Pt7Cu (space group Fm-3m), neutral Pt vacancy (next to 2 Cu and 10 Pt), 32-atom cell | DFT-PBE | DOS within ~0.4 eV of E_F: 1.208 states/eV per atom
Na2Li4InSb (space group R-3m), neutral In vacancy, 32-atom cell | PBE+D3 | DOS within ~0.4 eV of E_F: 0.286 states/eV per atom
RhNb (space group No. 123) | DFT-PBEsol | DOS within ~0.4 eV of E_F: 0.856 states/eV per atom
bcc Fe (space group Im-3m) | DFT (LDA) | DOS within ~0.4 eV of E_F: 1.065 states/eV per atom | spin polarization near the Fermi level: 30.13 % | maximum local spin moment: 2.039 μB; vs observed: ordered moment = 2.2 μB (for Fe, polarized neutron diffraction)
CoTiGe (space group No. 189) | DFT-r2SCAN | DOS within ~0.4 eV of E_F: 0.653 states/eV per atom | spin polarization near the Fermi level: 0.02 % | maximum local spin moment: 0.804 μB
Co2NiS4 (space group No. 141) | DFT-PBEsol | DOS within ~0.4 eV of E_F: 0.520 states/eV per atom
Fe4B3 (space group No. 15) | DFT-PBE | DOS within ~0.4 eV of E_F: 0.660 states/eV per atom | spin polarization near the Fermi level: -31.45 % | maximum local spin moment: 1.852 μB
MoNbSe3Te (space group No. 156), neutral Mo_Nb defect, 24-atom cell | rev-vdW-DF2 | DOS within ~0.4 eV of E_F: 0.408 states/eV per atom
NbTaHfC3 (space group No. 156), Ti_Hf defect, 1 in 4 | DFT-PBE | DOS within ~0.4 eV of E_F: 0.308 states/eV per atom
MoZrS4 (space group No. 160), Ta_Zr defect, 1 in 4 | PBE+D3(BJ) (remark: doubtful) | DOS within ~0.4 eV of E_F: 0.287 states/eV per atom
MoTaS3Te (space group No. 156) | PBE+D3(BJ) | DOS within ~0.4 eV of E_F: 0.451 states/eV per atom
Cu2SrSb2 (space group No. 67), Si_Sb defect (5-fold site), 1 in 12 | DFT-PBEsol | DOS within ~0.4 eV of E_F: 0.295 states/eV per atom